copper mercury oxide (Cu2HgO4) in I41/a; r²SCAN (remark: without LO-TO splitting); top optical phonon 692 cm-1
LiClO2 in P42/ncm; r2SCAN+rVV10 (remark: without LO-TO splitting); top optical phonon 842 cm-1
C4H14Cl2NO8Sm in P21; r2SCAN+rVV10 (remark: without LO-TO splitting); top optical phonon 3596 cm-1
barium chromium sulfide (Ba2CrS4) in Pnma; r2SCAN+rVV10 (remark: without LO-TO splitting); top optical phonon 480 cm-1
AuRh(SO4)2 in C2/m; r²SCAN (remark: has imaginary modes; without LO-TO splitting); top optical phonon 1227 cm-1
nickel titanium fluoride (NiTiF6) in R-3; r2SCAN+U (remark: without LO-TO splitting); top optical phonon 655 cm-1
V2O3(OH)2 in C2/m; r2SCAN+U+rVV10 (remark: without LO-TO splitting); top optical phonon 2923 cm-1
silver cobalt fluoride (AgCoF6) in P-1; r2SCAN+U+rVV10 (remark: without LO-TO splitting); top optical phonon 651 cm-1